{"formula": "monoclinic Ag3CaSrBaO6", "sg": "#8", "xc": "hybrid DFT (HSE06)", "density of states within about 0.4 eV of the Fermi energy [states/eV per atom]": 0.125, "Hill shear modulus [GPa]": 31.76, "aggregate Young's modulus Y (VRH) [GPa]": 85.26, "highest phonon frequency at q = 0 for the cell used in the calculation [1/cm]": 545.2, "Poisson's ratio νH in the Hill approximation": 0.342, "vL (polycrystal) [km/s]": 4.602}
{"formula": "hexagonal ordered W0.75Mo0.25C", "sg": "#187", "case": "neutral molybdenum vacancy defect (VMo), 32 atoms per supercell, pure elements as reference", "xc": "DFT (r2SCAN)", "defect formation enthalpy ΔHf [eV]": 6.1}
{"formula": "orthorhombic Tl3FrI4", "sg": "#65", "case": "neutral thallium vacancy defect (VTl) (site 2 of 2), 32 atoms per supercell, pure elements as reference", "xc": "hybrid DFT (HSE06)", "remark": "doubtful: it includes the strain energy of another functional's geometry", "defect formation enthalpy ΔHf [eV]": 2.3}
{"formula": "L12 Ni3Ge", "case": "platinum substitutional on germanium (PtGe), 1 of 8 replaced", "xc": "DFT-LDA", "density of states within about 0.4 eV of the Fermi energy [states/eV per atom]": 1.004}
{"formula": "tetragonal ordered Ti2Ge0.5Si0.5(101) slab", "sg": "#124", "case": "5.8 Å thin film", "xc": "DFT (PBEsol)", "electron work function [eV]": 3.7}
{"formula": "triclinic Tl2Ag2S3Te", "sg": "#1", "xc": "DFT (PBEsol)", "volume [Å³/atom]": 27}
{"formula": "FeCoPt4Ni2", "sg": "I4/mmm", "xc": "HSE12s", "density of states within about 0.2 eV of the Fermi energy [states/eV per atom]": 0.265, "degree of spin polarisation around EF [%]": -21.44, "largest single-site spin moment (m_max) [μB]": 3.813}
{"formula": "trigonal Ni2TiSi6", "sg": "#164", "case": "scandium substitutional on titanium (ScTi), 1 of 4 replaced", "xc": "SOGGA", "ΔE_sub [eV]": -0.2}